- α-cristobalite SiO$_{2}$(101) surface with 4.9 single silanol groups/nm², reaction O-GaEt2* + O → O-GaEt(CH2CH2)* + OH (hydrogen abstraction by a radical; following O-H* + GaEt3 → O-GaEt2* + C2H6; the grafted Ga is bonded to one O and one OH of the surface), 1.63 nm² cell: r2SCAN+rVV10 change in zero-point energy from isolated reactants to isolated products -0.16 eV
- Si$_{2}$N$_{2}$O (amorphous), reaction Si-O + CH3OH → Si-OCH3 + H-O of one molecule with one Si-O bond, at one 1.64 Å bond picked as typical, with the attacked Si bonded to 1 O and 3 N, and the leaving O to 2 Si at an angle of 128° to the bond: r2SCAN+rVV10 (remark: a learned potential made the glass; other bonds change too; the attacked bond doesn't fully break) ΔZPE of reaction (vs. free molecule + bare glass) 0.12 eV